## the reaction Ta((CH3)3CN)(N(CH3)2)3* → Ta((CH3)3CN)(CH3NCH2)(N(CH3)2)2* + H* on Al-terminated Al3Ta(110)
rev-vdW-DF2 results
remark: this method puts whole depositions too far uphill
ΔE of reaction with adsorbates at infinite separation: 0.06 eV

## BO* → B* + O* on Ru(0001)
RPBE//rev-vdW-DF2 results
remark: not checked against measurements
ΔE of reaction with adsorbates at infinite separation: 0.58 eV

## the reaction NH* → H* + N* on Ir(111) precovered with 5.8 NH per nm², 1.03 nm² cell
RPBE//rev-vdW-DF2 results
remark: not checked against measurements
ΔE of reaction with adsorbates at infinite separation: 0.00 eV

## amorphous HfO2 surface bearing 6.7 OH groups per nm², reaction O-H* + Hf(MeCp)2Me2 → O-Hf(MeCp)Me2* + MeCpH (Hf(MeCp)2Me2 = dimethylbis(methylcyclopentadienyl)hafnium) at a full inhibitor layer of bis(dimethylamino)dimethylsilane (bound by SiMe2(NMe2)2 + H* → SiC4H12N* + C2H7N; 1.7 per nm²), less one molecule per cell,, in-plane cell area 1.19 nm²
ωB97M-V//r2SCAN+rVV10 results
remark: not checked against measurements; a surface atom is drawn up, over an unknown barrier; one patch of a glass that a learned potential made
energy of the adsorbed products relative to the separated reactants: -0.10 eV
ΔE, separated reactants → separated products: 0.82 eV